aqueous cleavage of the Ge-Ge bond of GeH3-GeH3 (a cluster model of germanium) by water, pure water, 3 explicit water molecules added, direct reaction, no adduct formed | r2SCAN-D4/SMD//B3LYP-D4 (remark: this method missed its lab check; the change with temperature is unreliable; rough, as its top isn't a saddle; ωB97M-V's barriers for Ge and SiGe are far above those from measured etch rates) | log10 k (Eyring, per bond, k in s⁻¹, 80 °C, pure water) -12.6 | log10 k (Eyring, per bond, k in s⁻¹, 160 °C, pure water) -9.0
aqueous-phase Zn–O bond scission by H$_{3}$PO$_{4}$ in the Zn(OH)(H$_{2}$O)$_{2}$–OIn(OH)$_{2}$(H$_{2}$O) cluster model of In-, Ga-, Zn- or Sn-based oxides (IGZO, ITO, etc.), 3 extra explicit H2O, [etchant] = 1 M, incoming ligand coordinates to the metal first | PBE0-D3(BJ)/SMD//B3LYP-D4 (remark: this method missed its lab check; the change with temperature is unreliable; the metal has fewer neighbors than in many solids, so may react far more easily than its film; the metal may hold too few waters; ωB97M-V's barriers on metals are below measured ones; forms with a further bridge, which can be much lower, were left out) | log10 of the pseudo-first-order Eyring rate constant per bond in s⁻¹ at 80 °C and 1 mol/L etchant 9.3 | log10 of the pseudo-first-order Eyring rate constant per bond in s⁻¹ at 160 °C and 1 mol/L etchant 9.9
Si–N bond scission by aqueous HF/H$_{3}$PO$_{4}$ in the SiN_x model cluster Si(NH$_{2}$)$_{3}$-NH$_{2}$, 3 more waters included explicitly, 1 mol dm⁻³ etchant with its components already associated, proceeds associatively | r2SCAN-D4/SMD//B3LYP-D4 (remark: this method missed its lab check; the change with temperature is unreliable; ωB97M-V's Si-N barriers are far below those from measured etch rates) | log10 of the Eyring rate constant per bond (s⁻¹) at 80 °C and 1 M preassociated etchant -3.2 | log10 of the Eyring rate constant per bond (s⁻¹) at 160 °C and 1 M preassociated etchant 0.0
H$_{2}$SO$_{4}$-assisted hydrolysis of the Si–N bond in the silicon nitride cluster model Si(NH$_{2}$)$_{2}$(OH)-NHSiH$_{3}$ in aqueous solution, 3 more waters included explicitly, 1 mol dm⁻³ etchant with its components already associated, proceeds associatively | ωB97M-V/C-PCM//B3LYP-D4 (remark: this method missed its lab check; the change with temperature is unreliable; probably overstates the barrier, as another protonated group would leave first; ωB97M-V's Si-N barriers are far below those from measured etch rates) | log10 of the Eyring rate constant per bond (s⁻¹) at 80 °C and 1 M preassociated etchant 5.9 | log10 of the Eyring rate constant per bond (s⁻¹) at 160 °C and 1 M preassociated etchant 7.0
the aqueous cleavage of the Si-Cl bond of SiH3-Cl by HF, 3 further explicit waters, etchant at 1 mol/L, associative path | ωB97M-V/C-PCM//B3LYP-D4 (remark: this method missed its lab check; the change with temperature is unreliable; rough, as its top isn't a saddle) | log10 of the pseudo-first-order Eyring rate constant per bond in s⁻¹ at 80 °C and 1 mol/L etchant 6.9
aqueous-phase HCl attack cleaving the Ge–N linkage of the Ge(OH)$_{3}$-NHGe(OH)$_{3}$ cluster representing an oxidized germanium nitride surface, 3 more waters included explicitly, 1 mol dm⁻³ etchant with its components already associated, proceeds associatively | ωB97M-V/C-PCM//B3LYP-D4 (remark: this method missed its lab check; the change with temperature is unreliable) | log10 of the Eyring rate constant per bond (s⁻¹) at 80 °C and 1 M preassociated etchant 8.9
the aqueous cleavage of the Si-O bond of Si(CH3)2(OH)-OH (a cluster model of a low-k organosilicate) by HF2⁻, 3 further explicit waters, etchant at 1 mol/L, associative path | PBE0-D3(BJ)/SMD//B3LYP-D4 (remark: this method missed its lab check; the change with temperature is unreliable) | log10 of the pseudo-first-order Eyring rate constant per bond in s⁻¹ at 80 °C and 1 mol/L etchant 1.1
cleavage of the In–As bond by HF in water for the In(OH)$_{2}$(H$_{2}$O)-AsH$_{2}$ cluster model of InAs, 3 extra explicit H2O, [etchant] = 1 M, incoming ligand coordinates to the metal first | LC-ωPBE-D3(BJ)/SMD//B3LYP-D4 (remark: this method missed its lab check; the change with temperature is unreliable; the metal has fewer neighbors than in many solids, so may react far more easily than its film; the metal may hold too few waters; ωB97M-V's barriers on metals are below measured ones) | log10 of the pseudo-first-order Eyring rate constant per bond in s⁻¹ at 80 °C and 1 mol/L etchant 0.9
hydrolysis of the Si–Ge bond in the SiGe cluster model SiHF$_{2}$-GeH$_{3}$ by H2O in aqueous solution, associative mechanism, in pure water, 3 extra water molecules treated explicitly | PBE0-D3(BJ)/SMD//B3LYP-D4 (remark: this method missed its lab check; the change with temperature is unreliable; ωB97M-V's barriers for Ge and SiGe are far above those from measured etch rates) | log10 k (Eyring, per bond, k in s⁻¹, 80 °C, pure water) 2.1 | log10 k (Eyring, per bond, k in s⁻¹, 160 °C, pure water) 2.7
aqueous-phase reaction SiH(GeH$_{3}$)$_{2}$-SiH$_{3}$ + HF$_{2}$⁻ (Si–Si cleavage, SiGe cluster model), 3 additional explicit water molecules, 1 M etchant, associative mechanism | r2SCAN-D4/SMD//B3LYP-D4 (remark: this method missed its lab check; the change with temperature is unreliable) | log10 of the pseudo-first-order Eyring rate constant per bond in s⁻¹ at 80 °C and 1 mol/L etchant -5.8
aqueous cleavage of the Si-O bond of Si(CH3)3-OSiH3 (a cluster model of a low-k organosilicate) by NH2OH (by its O), 3 additional explicit water molecules, 1 M etchant, associative mechanism | LC-ωPBE-D3(BJ)/SMD//B3LYP-D4 (remark: this method missed its lab check; the change with temperature is unreliable) | log10 of the pseudo-first-order Eyring rate constant per bond in s⁻¹ at 80 °C and 1 mol/L etchant -4.9
HF attack on GeH(GeH$_{3}$)$_{2}$–OH (molecular model of germanium) in water with cleavage of the Ge–O bond, 3 additional explicit water molecules, 1 M etchant, associative mechanism | ωB97M-V/C-PCM//B3LYP-D4 (remark: this method missed its lab check; the change with temperature is unreliable) | log10 of the pseudo-first-order Eyring rate constant per bond in s⁻¹ at 80 °C and 1 mol/L etchant 0.8